{"compound": "Ti₂SSe₂Te", "space_group": "P3m1", "method": "r2SCAN+rVV10", "near-Fermi-level density of states (DOS, window half-width ≈ 0.2 eV) [states/eV per atom]": 0.324}
{"compound": "Y₂ScRh₃Ni₃In₃", "space_group": "Imm2", "system": "+1% biaxial strain in the (010) plane, other dimensions held", "method": "r2SCAN meta-GGA", "remark": "without LO-TO splitting", "ω_max(Γ) [cm^-1]": 226}
{"compound": "B₃P₂Sb", "space_group": "P3m1", "system": "+1.5% biaxial strain in the (0001) plane", "method": "r2SCAN meta-GGA", "computed lowest direct band-gap energy E_dir [eV]": 1.562}
{"compound": "Cs₃TeO₄F", "space_group": "P4̄3m", "method": "HSEsol+SOC", "computed lowest direct band-gap energy E_dir [eV]": 4.957}
{"compound": "AlB₂PAs₂", "space_group": "Imm2", "method": "r2SCAN meta-GGA", "lowest zone-centre optic mode frequency (negative when imaginary) [cm^-1]": 158.4, "isotropic average of the lattice thermal conductivity tensor at 300 K [W m-1 K-1]": 102.3, "Tr(κ_L)/3 at 300 K with zero isotopic mass variance [W m-1 K-1]": 103.4}
{"compound": "Zr₂Al", "space_group": "I4/mcm", "method": "MACE-MPA-0 (machine-learned potential)", "remark": "without LO-TO splitting", "ω_max(Γ) [cm^-1]": 237}
{"compound": "ordered ZnS₀.₂Se₀.₈", "space_group": "I4̄", "method": "DFT (PBEsol)", "electron effective mass m* [mₑ]": 0.11}
{"compound": "MgSn₂", "space_group": "C2/m", "system": "on the lattice of InSn2", "method": "optB86b-vdW", "near-Fermi-level density of states (DOS, window half-width ≈ 0.2 eV) [states/eV per atom]": 0.567, "avg. Fermi velocity v_F [10⁵ m/s]": 9.376}
{"compound": "aluminium orthovanadate (AlVO₄)", "space_group": "F4̄3m", "method": "PET-OMat-S+D3(BJ) (machine-learned potential)", "lowest zone-centre optic mode frequency (negative when imaginary) [cm^-1]": 47.43}
{"compound": "V₃Si₂Ge₄", "space_group": "C2", "method": "r2SCAN meta-GGA", "crystallographic density D_x [g/cc]": 6.696, "⟨d_NN⟩ [Å]": 2.533, "length of lattice vector a [Å]": 4.696, "b-axis lattice constant [Å]": 8.137, "c-axis lattice parameter [Å]": 6.484, "lattice parameter β (conventional cell) [degrees]": 90.01}
{"compound": "ordered Sc₀.₅Al₀.₅N", "space_group": "P4/mmm", "system": "at 8 GPa", "method": "r2SCAN meta-GGA", "ΔV/V_0 [%]": -3.178}
{"compound": "Ti₂Ni₂Cu₂InAl", "space_group": "P4̄m2", "method": "r2SCAN+rVV10", "near-Fermi-level density of states (DOS, window half-width ≈ 0.2 eV) [states/eV per atom]": 0.488}
{"compound": "Ta₄Au", "space_group": "I4/m", "system": "+2% biaxial strain in the (110) plane", "method": "r2SCAN meta-GGA", "near-Fermi-level density of states (DOS, window half-width ≈ 0.2 eV) [states/eV per atom]": 0.848, "strain-induced change in total energy [meV per atom]": 11.56, "half-trace of the in-plane stress tensor (compression negative) [GPa]": 5.065}
{"compound": "Sr₃BeN₂O", "space_group": "P4/mmm", "method": "r2SCAN meta-GGA", "hole effective mass (harmonic mean over directions) [mₑ]": 0.733}
{"compound": "Pd3Mg2In", "space_group": "P-3m1", "method": "OFR2", "near-Fermi-level density of states (DOS, window half-width ≈ 0.4 eV) [states/eV per atom]": 0.381, "energy relative to the composition-weighted average of PdIn and PdMg in their Pm3̄m forms [meV per atom]": -39.89}
{"compound": "La₃ScS", "space_group": "Pm3̄m", "method": "HSE06 hybrid DFT", "G_VRH [GPa]": 27.61, "E_Hill [GPa]": 69.85, "elastic stiffness constant C11 [GPa]": 108.0, "elastic stiffness constant C12 [GPa]": 20.28, "elastic stiffness constant C44 [GPa]": 20.06, "Poisson's ratio ν_H in the Hill approximation": 0.265}